Computed values

Crystal & System & Method & Remark & Zn dopant segregation energy from the center of the film (negative favors segregation) [eV per Zn] \\
\hline
a free-standing (001) film of 6 cation layers cut from monoclinic (P21/c) Hf0.5Zr0.5O2 & Hf and Zr in alternate planes, 2×1 cell, bare, doped with 1 Zn for Hf and 1 O vacancy per 53 Å² cell, dopants in the second cation layer at the face with the lower vacuum level before doping & PBEsol on r2SCAN+rVV10 geometries & the same calculation in r2SCAN+rVV10 missed its lab check & -0.666 \\
(100)-oriented freestanding β-Ga$_2$O$_3$ (C2/m) film 6 cation layers thick & Miller indices w.r.t. a = 12.2, b = 3.0, c = 5.8 Å, 2 by 1 supercell, clean, 1 V_O and 2 Zn_Ga per 35 Å², subsurface dopants (cation layer 2) & r2SCAN+rVV10 & this method missed its lab check & -0.042 \\